Crystal, Space group, Case, Method, Remark, Magnetic moment per atom [μB per atom]
D019 Co3Mo, #194, -, vdW-DF-cx, -, 0.17
FeMn3B3C, #6, +1.6% biaxial strain in the (001) plane, PBEsol, -, 0.78
CrSrF4, #140, spins ferromagnetic, LAK, -, 0.67
FeCuC5N6O, I4mm, -, PBEsol, -, 0.07
Pd2MnSc, #123, -, LDA, -, 0.94
Pt5FeCr6, #71, on the lattice of Cr6FeCo5, PBEsol, "doubtful: a control may not isolate what it is meant to, or may not be quite as described", 0.04
Pd7Cr3, #12, spins ferromagnetic, r2SCAN, -, 1.08
Mn2PbF6, #162, on the lattice of PbCo2F6, WC, -, 1.11
TiVPtS6, Cm, -3% biaxial strain in the (010) plane, HSE06+D3(BJ), -, 0.11
GaCoMo4S8, #216, -, PBEsol, -, 0.13
Ni3Pd2PtCo4, #99, at 20 GPa, PBEsol+SOC, -, 0.95
VIrCoGa, F-43m, -, LDA, -, 0.48
Mn2B3, #63, spins ferromagnetic, r2SCAN, -, 0.85
FeCo4Pt, P6/mmm, +3% shear strain between [0001] and [11-20], HISS, -, 1.86
MnGa2Se4, I-4, -, N12, -, 0.71
Hf2CuCeN4, #63, +1.6% biaxial strain in the (001) plane, PBEsol, -, 0.05
FeNi4Zn2Sn, P4/mmm, on the lattice of FeIr4Zn2Sn, LDA, -, 0.45
Co3Ti5, #123, at 6 GPa, PBEsol, -, 0.04
Cr2Mo3C2N3, #107, -, r2SCAN, doubtful, 0.42
MnCa2S3, #12, -, r2SCAN, -, 0.00
VMgO3, #63, +0.8% biaxial strain in the (100) plane, CAM-B3LYP, -, 0.20
Rb2AgCrI6, P-3m1, spins alternating (0001) planes, HSE06, -, 0.00
Co8Fe, #139, +1.6% uniaxial strain along [100], r2SCAN, -, 1.89
Al5NiPt2Co2, #38, "+2.4% uniaxial strain along [010], other dimensions held", PBEsol, -, 0.05